Within PET-OMat-S+D3(BJ) (machine-learned potential), Mg2Cd5S7 [R3m, rhombohedral] is found to have a volume of 24.3 Å³/atom. Cr2WCo5 [Cmmm, orthorhombic] was studied in r²SCAN (remark: doubtful), where its transverse speed of sound in a polycrystal equals 3.071 km/s and its elastic Debye temperature equals 448.6 K. Within CHGNet 0.3.0 (machine-learned potential), Ga5As2Sb3 [R3m] (-0.75% biaxial strain in the (0001) plane) is found to have a volume of 27.1 Å³/atom. W2FeB2 [P4/mbm] was studied in GGA-PBEsol, where its formation energy equals -0.44 eV/atom. Ag2VPO6 [C2/m, monoclinic] ((100) biaxial strain, ε = -1%) was studied in r²SCAN (remark: doubtful), where its electron effective mass equals 3.86 m_e. Within r2SCAN+D3(BJ), SbAs7O12 [P1, triclinic] is found to have a volume of 15.4 Å³/atom. Pb2ZnS2Se [Cmc21] (-1.5% biaxial strain in the (001) plane) was studied in r²SCAN, where its hole mass (harmonic mean over directions) equals 0.701 m_e, its energy relative to the unstrained cell equals 3.016 meV/atom and its mean in-plane stress, positive in tension equals -1.099 GPa. In3GaAl3P7 [R3m] (-1% biaxial strain in the (0001) plane) was studied in r²SCAN, where its hole mass (harmonic mean over directions) equals 0.329 m_e, its energy relative to the unstrained cell equals 2.524 meV/atom and its mean in-plane stress, positive in tension equals -1.778 GPa. Ga5AlN2As4 [Cm, monoclinic] (uniaxially strained by -3% along [001]) was studied in GGA-PBEsol, where its energy relative to the unstrained cell equals 7.858 meV/atom and its uniaxial stress, positive in tension equals -4.489 GPa. Sn2Pb2SeTe3 [I4/mmm, tetragonal] was studied in r²SCAN, where its density equals 7.121 g/cm³, its mean distance to the nearest neighbour equals 3.132 Å, its lattice constant a equals 6.390 Å, its lattice constant c equals 12.72 Å and its mean distance from the Pb site to its 6 nearest neighbours equals 3.192 Å. Within r2SCAN+rVV10, Ru4RhNi [P3m1] is found to have a volume of 13.0 Å³/atom. Ag9Cu [P4/m, tetragonal] was studied in PET-OMAD-S (machine-learned potential), where its elastic constant C44 equals 54.44 GPa, its Poisson's ratio (Hill average) equals 0.351, its longitudinal speed of sound in a polycrystal equals 3.990 km/s, its transverse speed of sound in a polycrystal equals 1.910 km/s and its elastic Debye temperature equals 253.2 K.